First-principles data

Compound  Symmetry  Case  Functional  Result
AlMnSi  Pnma  -  hybrid DFT (HSE06)  calculated lowest direct band-gap energy E$_{dir}$ 2.278 eV
Ga$_{4}$Pd$_{2}$Sc$_{3}$  P$\bar{6}$  -  HISS+SOC  density of states within about 0.2 eV of the Fermi energy 0.226 states/eV per atom
bismuthyl fluoride  R$\bar{3}$m  sheared by +4.5% between the [1$\bar{1}$00] and [0001] axes  r2SCAN+D3(BJ)  CBM effective mass 0.52 mₑ
Zn$_{3}$CdSe$_{2}$Te$_{2}$  R3m  -  hybrid DFT (HSE06)  calculated lowest direct band-gap energy E$_{dir}$ 1.465 eV